Computed values

Within optB88-vdW, W2Mo2S3Te5 [Pm, no. 6] (remark: doubtful: the gap is so narrow that the bands may be inverted) is found to have a hole mass (harmonic mean over directions) of 0.851 m_e. chalcopyrite MgSiP2 [I-42d] (+3% biaxial strain in the (001) plane) was studied in PBE, where its hole mass (harmonic mean over directions) equals 0.333 m_e, its energy relative to the unstrained cell equals 8.618 meV/atom and its mean in-plane stress, positive in tension equals 2.135 GPa. Within r²SCAN, Cu2InGaO4 [C2/m, no. 12] (at 5 GPa) (remark: doubtful) is found to have a hole mass (harmonic mean over directions) of 2.842 m_e. Within PBE, a 2D slab of InTe (indium monotelluride) (remark: doubtful) is found to have a hole mass (harmonic mean over directions) of 2.518 m_e. ScAl3N4 [Cm, no. 8] ((100) biaxial strain, ε∥ = +2%, ε⊥ = 0) was studied in vdW-DF2, where its hole mass (harmonic mean over directions) equals 2.696 m_e. BaCaZr2O6 [Amm2, no. 38] was studied in r²SCAN (remark: doubtful), where its hole mass (harmonic mean over directions) equals 1.804 m_e. Within LDA, Cd2SSe [Pm] is found to have a hole mass (harmonic mean over directions) of 0.194 m_e. Within PBEsol+D3(BJ), Al4PAs3 [Cm, no. 8] is found to have a hole mass (harmonic mean over directions) of 0.314 m_e. Within PBEsol, TiSi2O6 [C222] is found to have a hole mass (harmonic mean over directions) of 2.117 m_e. Within PBE, WMo3Te8 [Imm2, no. 44] (uniaxial strain ε = -0.5% along [100]) (remark: doubtful) is found to have a hole mass (harmonic mean over directions) of 1.317 m_e. Si2GeO6 [C2, no. 5] was studied in PBEsol (remark: doubtful), where its hole mass (harmonic mean over directions) equals 3.299 m_e. YAlN2 [P3m1, no. 156] ((0001) biaxial strain, ε∥ = -2.4%, ε⊥ = 0) was studied in PBE, where its hole mass (harmonic mean over directions) equals 1.225 m_e. SnSi5 [I-4m2] was studied in LAK, where its hole mass (harmonic mean over directions) equals 0.207 m_e. Zn2Hg2Se3Te [Pm, no. 6] (at 8 GPa) was studied in PBEsol, where its hole mass (harmonic mean over directions) equals 0.173 m_e. Within GLLB-SC, a sheet of InI (+0.5% uniaxial strain in its plane, at right angles to a shortest lattice vector) (remark: doubtful) is found to have a hole mass (harmonic mean over directions) of 0.428 m_e. Within r2SCAN+D3(BJ), Ga4Te3Se [P3m1, no. 156] (+3% uniaxial deformation along [0001], cell otherwise fixed) is found to have a hole mass (harmonic mean over directions) of 0.340 m_e. orthorhombic niobium oxyphosphate was studied in PBEsol (remark: doubtful), where its hole mass (harmonic mean over directions) equals 1.904 m_e. YAlO3 (yttrium orthoaluminate) [R3, no. 146] was studied in PBEsol (remark: doubtful), where its hole mass (harmonic mean over directions) equals 1.211 m_e. AlB3N2P2 [P3m1, no. 156] was studied in LDA, where its hole mass (harmonic mean over directions) equals 0.399 m_e. SnGeSi2O8 [P2/m, no. 10] (+0.75% equibiaxial strain in (001)) was studied in PBEsol, where its hole mass (harmonic mean over directions) equals 1.316 m_e, its energy relative to the unstrained cell equals 1.215 meV/atom and its mean in-plane stress, positive in tension equals 2.987 GPa. β-magnesium arsenide [P-3m1, no. 164] was studied in PBE, where its hole mass (harmonic mean over directions) equals 0.163 m_e. Within r²SCAN, YScN2 [P4/mmm, no. 123] is found to have a hole mass (harmonic mean over directions) of 0.364 m_e, a shear modulus (Hill average) of 142.7 GPa, a Young's modulus (Hill average) of 340.9 GPa, an elastic constant C11 of 377.8 GPa and an elastic constant C12 of 84.24 GPa. Within PBE+D3(BJ), ZnSn3O4 [P4mm, no. 99] is found to have a hole mass (harmonic mean over directions) of 0.505 m_e. YGa3N4 [Pc] was studied in PBE (remark: doubtful), where its hole mass (harmonic mean over directions) equals 0.544 m_e.